Simulation summary

Calculations on the ordered Hf<sub>0.5</sub>Zr<sub>0.5</sub>N(11-20) surface [P6<sub>3</sub>/mmc] (6.3 Å thick layer) with r2SCAN meta-GGA yield a density of states within about 0.2 eV of the Fermi level of 0.245 states/eV per atom.

With HSE06 hybrid DFT, we obtain for the (100) surface of BaFeRhP2 [I-4m2] (5.8 Å film) a density of states within about 0.2 eV of the Fermi level of 0.193 states/eV per atom, a spin polarisation near the Fermi level of -22.12 % and a largest spin moment on one atom of 2.793 μB.

With SevenNet-l3i5 (machine-learned potential), we obtain for a nickel-for-palladium substitution in MgPtPd<sub>2</sub> [P4/mmm] (1/16 substitution) a substitution energy of 0.36 eV.

Calculations on a neutral N vacancy (next to 3 In and 1 Sc) in ScIn4AlN6 [C2] (36-atom cell, from the pure elements) with HSE06 hybrid DFT yield a formation energy of 2.03 eV.

Calculations on N substituting for O in Cu6MoO8 [Pm-3] (1 in 16) with r2SCAN meta-GGA yield a largest spin moment on one atom of 1.357 μB.

With r2SCAN meta-GGA, we obtain for a nitrogen-for-sulfur substitution in a sheet of germanium(II) sulfide (11.1% N doping) a height between the outermost atoms of 1.467 Å, a mean distance from the doped site to its 3 nearest neighbours of 1.954 Å and a change in area per atom of -2.775 %.

Calculations on a neutral boron interstitial in Ag<sub>4</sub>GaSn [C2/m] (calculated in a cell of 24 atoms) with r2SCAN+SOC yield a density of states within about 0.4 eV of the Fermi level of 0.286 states/eV per atom.

With r2SCAN meta-GGA, we obtain for Ru<sub>2</sub>PtGa<sub>4</sub> [I4/mmm] a lattice constant a of 5.941 Å and a lattice constant c of 6.031 Å.